First-principles data

- hcp rhenium: PW91 density of states within about 0.2 eV of the Fermi energy 0.816 states/eV per atom
- monoclinic ScInAl4N6 (space group Cm, monoclinic): DFT (LDA) (remark: doubtful: it includes the strain energy of another functional's geometry) E_form -1.70 eV per atom
- vacancy-ordered double perovskite cesium hexachlorostannate, (1 1 1) surface plane, thickness t = 11.9 Å: PBE+D3 surface energy per unit area 0.17 J/m²
- 1T-titanium disulfide, neutral sulfur self-interstitial, 27-atom supercell at +1.5% equibiaxial strain parallel to (0001), Ti-rich growth conditions: DFT (LDA) (remark: doubtful: it includes the strain energy of another functional's geometry) defect formation energy 3.73 eV
- Y3LuN4 (space group Pm-3m): DFT (PBE) Voigt–Reuss–Hill shear modulus 126.2 GPa, Young's modulus (Voigt–Reuss–Hill average) 301.2 GPa, mixing energy relative to YN and LuN in the Fm-3m structure 14.97 meV per atom, Poisson's ratio (Voigt–Reuss–Hill average) 0.194, longitudinal acoustic velocity (polycrystalline average) 6.804 km/s, isotropic aggregate V_S 4.193 km/s
- trigonal CaFCl (space group P3m1, trigonal), isolated sheet, 1-layer slab: LDA (VWN) electron effective mass 0.84 m_0
- cubic manganese monogermanide (MnGe) (space group P2_13, cubic): rSCAN (remark: doubtful: it includes the strain energy of another functional's geometry) E_form -0.09 eV per atom
- orthorhombic FeCo2Pt (space group Pmmm, orthorhombic), (1 1 0) surface plane, thickness t = 8.4 Å: DFT (PBE) net magnetic moment μ 1.67 Bohr magnetons per atom
- cubic MgLiSn (space group F-43m, cubic), (1 1 0) surface plane, thickness t = 4.5 Å: DFT (PBEsol) nearest-neighbor distance averaged over all atoms 2.831 Å, slab thickness d between the centres of the outermost atoms 3.441 Å, smallest interatomic separation 2.826 Å
- orthorhombic Ag2NiSn (space group Pmn2_1, orthorhombic): DFT (PBEsol) lattice parameter along the a axis 4.557 Å, lattice constant b 4.826 Å, cell length c 5.862 Å, volumetric mass density 10.13 g/cm³, nearest-neighbor distance averaged over all atoms 2.745 Å, smallest interatomic separation 2.738 Å
- trigonal GaAlB2N4 (space group P3m1, trigonal), (11-20) surface plane, thickness t = 5.8 Å: DFT (PBE) surface energy per unit area 0.23 J/m²
- rhombohedral InGaAl2O6 (space group R3, rhombohedral), neutral aluminum self-interstitial, cell size N_atoms = 40: DFT (PBEsol) displacement d_max of the most displaced host atom 0.940 Å
- Sc2S2Se (space group I-4m2), (100) surface, 5.7 Å film: DFT (LDA) (remark: doubtful: the gap is so narrow that the bands may be crossed or inverted) calculated band-gap energy 0.02 eV
- rhombohedral aluminum fluoride, cadmium dopant on an aluminum site, 1/8 substitution: DFT (LDA) calculated largest eigenvalue gap in the neighborhood of the Fermi level 6.527 eV, calculated energy gap between occupied and unoccupied states 0.000 eV; vs measured: undoped AlF3 (R-3c): band gap 11.0 eV (approximate value)
- trigonal PtPI (space group P3m1, trigonal), isolated sheet, 1-layer slab: PBE+D3(BJ) cleavage energy E_cl 0.71 J/m²
- orthorhombic ZrNb2 (space group Fmmm, orthorhombic): PW91 DOS at E_F 1.595 states/eV per atom, mean carrier speed at the Fermi energy 3.994 10⁵ m/s